Simulation summary

Formula & Symmetry & Case & Functional & Remark & d(Al–N) at the defect (64-atom host supercell, 1 k-point) [Å] \\
\hline
ZnTe & F-43m & Al on Zn's site next to N on Te's site, charge 0, C3v symmetry & HSE06 at r2SCAN's lattice & further local modes may be missing & 1.866 \\